Computed values

| Compound | Case | Method | Remark | Result |
|---|---|---|---|---|
| glassy InGaZnO<sub>4</sub> | O atom (bonded to 2 Ga and 1 Zn; 2.83 Å from the defect) at interstitial H (charge -1; as H on metal; nearest metals Zn at 1.6 Å, In at 2.1 Å, Zn at 2.8 Å, In at 3.0 Å and Ga at 3.3 Å) | DFT (r2SCAN) | not checked against measurements; a learned potential made the glass; usually not the lowest form at this charge; without the cell's charged background, about 0.2 eV higher per unit of positive charge; with the core hole its sign may differ | initial-state O 1s core-level binding energy shift relative to the O average in the defect-free film 0.48 eV; initial-state ΔBE(O 1s) vs. the same atom without the defect 0.01 eV |
| CoSi<sub>2</sub> | (335) slab, fluorite-type, no reconstruction, stepped surface with (111) terraces ending in a full Si-Co-Si layer, edge termination ranked most stable by PBEsol at the midpoint of the chemical potential range, minimum coordination number 5 (on Si), 1 extra Si atom per period with respect to the crystal and its terraces | DFT (PBEsol) | not checked against measurements | specific surface energy (chemical potentials midway between the pure elements' limits) 1.98 J/m2 |
| uncovered (111) face of aluminum | F atom (in CF; bonded to C) of reacted CF2 (split into CF (on Al) and F (on Al)), at a coverage of 0.91/nm² | r2SCAN+rVV10 | other products may be lower | F–C bond length 1.38 Å; z coordinate relative to the highest non-hydrogen atom of the slab without adsorbate 2.6 Å |
| first intermediate in the aqueous cleavage of the Si-N bond of Si(NH2)2F-N(SiH3)2 (a cluster model of silicon nitride) by acid hydrolysis with H3O⁺ | 3 further explicit waters, etchant at 1 mol/L, associative path; at this point: adduct | ωB97M-V/SMD//B3LYP-D4 | - | Wiberg bond order between the central Si and the leaving N 0.72; charge of the central Si in Knizia's intrinsic atomic orbital scheme 1.82 e; IAO atomic charge on the departing N atom -1.34 e; WBI of the newly formed Si–O bond 0.44 |